Calculated properties

crystal	case	method	remark	result
clean (110) face of AlSb	neutral Mg atom on Al's site, slab model with a 1.61 nm² lateral cell	RPBE//r2SCAN+rVV10	r2SCAN+rVV10 missed its lab check	ΔE$_{seg}$(L6→L1, the top layer), negative for favourable segregation -0.27 eV; E$_{seg}$(6→2), negative = favourable -0.15 eV; 6th-to-3rd-layer segregation energy, negative when segregation is favoured 0.01 eV; E$_{seg}$, 6th → 4th layer (negative if favorable) -0.01 eV
clean (110) face of AlSb	neutral Si atom on Al's site, slab model with a 1.61 nm² lateral cell	RPBE//r2SCAN+rVV10	r2SCAN+rVV10 missed its lab check	ΔE$_{seg}$(L6→L1, the top layer), negative for favourable segregation -0.57 eV; 6th-to-3rd-layer segregation energy, negative when segregation is favoured -0.33 eV; E$_{seg}$, 6th → 4th layer (negative if favorable) -0.18 eV
clean GaP(110)	neutral Se atom on P's site, 1.25 nm² cell	rev-vdW-DF2//r2SCAN+rVV10	r2SCAN+rVV10 missed its lab check; may include the trapping of the dopant's carrier	ΔE$_{seg}$(L6→L1, the top layer), negative for favourable segregation -0.99 eV; E$_{seg}$(6→2), negative = favourable -0.34 eV; 6th-to-3rd-layer segregation energy, negative when segregation is favoured -0.33 eV; E$_{seg}$, 6th → 4th layer (negative if favorable) -0.22 eV
clean InSb(110)	neutral As atom on Sb's site, 1.80 nm² cell	RPBE//r2SCAN+rVV10	r2SCAN+rVV10 missed its lab check	ΔE$_{seg}$(L6→L1, the top layer), negative for favourable segregation 0.13 eV; E$_{seg}$(6→2), negative = favourable 0.00 eV; 6th-to-3rd-layer segregation energy, negative when segregation is favoured 0.06 eV; E$_{seg}$, 6th → 4th layer (negative if favorable) -0.01 eV
clean (110) face of InAs	neutral Bi atom on As's site, slab model with a 1.57 nm² lateral cell	r2SCAN+rVV10	this method missed its lab check	ΔE$_{seg}$(L6→L1, the top layer), negative for favourable segregation -0.69 eV; E$_{seg}$(6→2), negative = favourable -0.10 eV; 6th-to-3rd-layer segregation energy, negative when segregation is favoured -0.12 eV; E$_{seg}$, 6th → 4th layer (negative if favorable) -0.02 eV
clean (110) face of AlSb	neutral Be atom on Al's site, slab model with a 1.61 nm² lateral cell	RPBE//r2SCAN+rVV10	r2SCAN+rVV10 missed its lab check; may include the trapping of the dopant's carrier	ΔE$_{seg}$(L6→L1, the top layer), negative for favourable segregation 0.08 eV; E$_{seg}$(6→2), negative = favourable 0.24 eV; 6th-to-3rd-layer segregation energy, negative when segregation is favoured 0.02 eV; E$_{seg}$, 6th → 4th layer (negative if favorable) 0.00 eV